Simulation summary

compound & system & functional & remark & result \\
\hline
SiI$_{2}$CH$_{3}$* on Si-terminated TiSi$_{2}$(021) (C49 phase, cell with a < c < b) & - & RPBE//rev-vdW-DF2 & the same calculation in rev-vdW-DF2 missed its lab check & formation energy referenced to gas-phase CH$_{4}$, SiH$_{4}$, HI and H$_{2}$ -1.10 eV \\
amorphous SiO$_{2}$ with a surface OH density of 4.1 nm⁻² & reaction O-H* + SiHCl3 → O-SiCl3* + H2 (first ligand exchange), 1.45 nm² surface cell & transition-state theory on HSE06-D3(BJ)//r²SCAN+rVV10 with a ωB97M-V cluster correction & r2SCAN+rVV10 missed its lab check on barriers; one patch of a glass that a learned potential made & log10 of the barrier-crossing rate in s⁻¹ per vacant site from the gas phase at 100 °C and 1 Torr -8.7; log10 of the barrier-crossing rate in s⁻¹ per vacant site from the gas phase at 200 °C and 1 Torr -6.7; log10 of the barrier-crossing rate in s⁻¹ per vacant site from the gas phase at 300 °C and 1 Torr -5.5; log10 of the barrier-crossing rate in s⁻¹ per vacant site from the gas phase at 400 °C and 1 Torr -4.5; log10 surface reaction rate constant (s⁻¹, from the adsorbed state, 100 °C) -6.9; log10 surface reaction rate constant (s⁻¹, from the adsorbed state, 200 °C) -3.1 \\
amorphous In-Ga-Zn-O (In:Ga:Zn = 1:1:2) & O atom (bonded to 2 In and 1 Ga; 2.79 Å from the defect) at interstitial H (charge -1; as H on metal; nearest metals Ga at 1.6 Å, Ga at 2.4 Å, In at 2.4 Å, Zn at 2.5 Å and Zn at 3.2 Å) & DFT (r2SCAN) & not checked against measurements; a learned potential made the glass; usually not the lowest form at this charge; without the cell's charged background, about 0.2 eV higher per unit of positive charge; with the core hole its sign may differ & O 1s binding energy shift in the initial-state approximation, relative to the O mean in the pristine film -0.14 eV; initial-state ΔBE(O 1s) vs. the same atom without the defect 0.12 eV \\
planar-constrained hexagonal h-AlN with 8.33% of the cations replaced by Y & stress-free, Al$_{44}$Y$_{4}$N$_{48}$ SQS supercell, one configuration & HSE06 on r²SCAN+rVV10 geometries & this method missed its lab check & calculated bandgap (counting any defect levels) 4.09 eV \\
krypton–osmium neutral-atom pair in isolation & lowest potential curve found, separated-atom asymptote set to zero & scalar-relativistic PBE0 & not checked against measurements; lacks spin-orbit coupling, which matters here & interaction energy at a separation of 1.1 Å 142.8 eV; interaction energy at a separation of 1.2 Å 91.56 eV; interaction energy at a separation of 1.3 Å 59.37 eV; interaction energy at a separation of 1.4 Å 38.82 eV; interaction energy at a separation of 1.5 Å 25.54 eV; interaction energy at a separation of 1.6 Å 16.93 eV \\
gas-phase dipolar dissociation e⁻ + BiO → Bi⁺ + O⁻ + e⁻ & - & CCSD(T)//ωB97X-D3(BJ) & not checked against measurements; an atom's spin-orbit lowering may be too small & thermodynamic threshold energy at 0 K 9.53 eV \\
gas-phase InCl$_{3}$(OH$_{2}$) fragmenting into InCl$_{2}$(OH$_{2}$) and atomic chlorine & - & ωB97M-V//ωB97X-D3(BJ) & not checked against measurements & energy required to break the bond at T = 0 K 3.87 eV \\
amorphous Al2O3 with 7.2 OH per nm² & MoCl5 adsorbed on a full inhibitor layer of 1,2,4-triazole (bound by triazole + OH* → C2H2N3* + H2O; 2.7 per nm²), less one molecule per cell,, 1.11 nm² cell & transition-state theory on optB88-vdW//r²SCAN+rVV10 & not checked against measurements; one patch of a glass that a learned potential made; the slab has a lower form; with estimated vibrations & molecular desorption activation energy from the local Arrhenius slope at 400 °C 1.81 eV; log10 of the molecular desorption rate constant in s⁻¹ at 250 °C 0.6; log10 of the molecular desorption rate constant in s⁻¹ at 400 °C 4.5; log10 of the molecular desorption rate constant in s⁻¹ at 550 °C 7.0 \\
EtSH adsorbed on θ-TaN(0001), with a full layer of NH in the places of the next N & not dissociated, surface concentration 1.12E14 cm-2 & r²SCAN+rVV10 & an idealized termination & shortest nonbonded H···Ta distance between adsorbate H and surface Ta 3.21 angstrom \\
polar orthorhombic (Pca21) ZrO2 with Ce on 12.5% of the cation sites, with the dopants filling adjacent cation planes in turn, normal to the polar phase's c axis & stress-free, Zr28Ce4O64 cell, uniform polarization reversal through the tetragonal structure & HSE06 on r²SCAN+rVV10 geometries & - & calculated bandgap (at the transition state) 3.92 eV \\
the gas-phase ligand exchange Al(CH3)2Cl + AlH3 → AlH(CH3)2 + AlH2Cl & - & ωB97X-D3(BJ) & - & entropy change of the reaction at 298 K and 1 bar 13.7 J/(mol K); ZPE correction to ΔH$_{rxn}$ 1.5 kJ mol⁻¹ \\
gas-phase reaction SbEt3 + H2O → SbEt2(OH) + C2H6 & - & ωB97M-V//PBE0-D3(BJ) & not checked against measurements & heat of reaction at 298 K (ΔH, negative if exothermic) -42.9 kJ mol⁻¹; reaction free energy at 298 K and 1 bar -47 kJ mol⁻¹; reaction free energy at 500 K and 1 bar -50 kJ mol⁻¹; reaction free energy at 700 K and 1 bar -52 kJ mol⁻¹ \\
AlN & W$_{\mathrm{Al}}$, +3 charge state, excluding phonon scattering by free carriers, isotropic average & r²SCAN + T-matrix and Boltzmann transport & this method missed its lab check on dopants that give free carriers; the defect's scattering is probably a little low & κ$_{ph}$ (T = 300 K, n$_{def}$ = 1 × 10¹⁷ cm⁻³) 341 W/m-K; 300 K lattice thermal conductivity at a defect density of 1E18 cm-3 318 W/m-K; κ$_{ph}$ (T = 300 K, n$_{def}$ = 1 × 10¹⁹ cm⁻³) 227 W/m-K; lattice thermal conductivity at 300 K for a defect concentration of 1 × 10²⁰ cm⁻³ 88.0 W/m-K \\
the gas-phase dissociative electron attachment e⁻ + PdBr2 → PdBr⁻ + Br & - & PBE0-D3(BJ)//ωB97X-D3(BJ) & not checked against measurements & thermodynamic threshold energy at 0 K -0.18 eV \\
added oxygen atom in amorphous W$_{2}$N & without zero-point correction, top of the lowest-barrier long-range migration path in one cell, tungsten neighbors at 1.96, 2.03 and 2.05 Å & RPBE on rescaled r²SCAN geometries & not checked against measurements; a cell of the glass isn't fully settled; one hop may have a higher saddle; for H in metallic glasses such barriers are mostly above the measured ones; a learned potential made the glass & per-atom permeation barrier with respect to gaseous triplet O$_{2}$ -0.37 eV; E$_{a}$ for diffusion 1.96 eV \\
gaseous AlMePh & name: methyl(phenyl)aluminium & CCSD(T)//ωB97X-D3(BJ) & not checked against measurements & ionization energy without geometry relaxation 6.96 eV; adiabatic ionization energy 6.11 eV; electron affinity at the fixed neutral geometry 0.87 eV; electron affinity (adiabatic) 1.23 eV; E(neutral) − E(anion) at the anion's equilibrium geometry 1.50 eV \\